addition channel of the gas-phase MoOCl$_3$ + BH$_3$ reaction leading to MoH(BH$_2$O)Cl$_3$ / ωB97M-V//ωB97X-D3(BJ) (ωB97X-V for some structures) (remark: not checked against measurements) / reaction enthalpy at 298 K -80.4 kJ/mol / Gibbs energy of reaction at 100 °C and 1 bar -18.9 kJ/mol / Gibbs energy of reaction at 200 °C and 1 bar -2.5 kJ/mol / Gibbs energy of reaction at 300 °C and 1 bar 13.8 kJ/mol / Gibbs energy of reaction at 400 °C and 1 bar 29.9 kJ/mol
gas-phase reaction ZrH4 + NH3 → ZrH3(NH2) + H2 / PBE0-D3(BJ) (remark: not checked against measurements) / reaction enthalpy at 298 K -127.0 kJ/mol / reaction entropy at 298 K and 1 bar 8 J/(mol K)
the gas-phase protolysis MoOCl4 + HN(CH3)2 → MoO(N(CH3)2)Cl3 + HCl / PBE0-D3(BJ)//ωB97X-D3(BJ) (remark: the same calculation in ωB97M-V missed its lab check on transition metals' reaction enthalpies) / reaction enthalpy at 298 K -41.9 kJ/mol
gas-phase reaction Al(CH3CH(CH2)CH3)2(hfac) → Al(CH3CH(CH2)CH3)(hfac) + CH3CH(CH2)CH3, hfac: hexafluoroacetylacetonate / optB88-vdW//PBE0-D3(BJ) (remark: not checked against measurements) / reaction enthalpy at 298 K 230.0 kJ/mol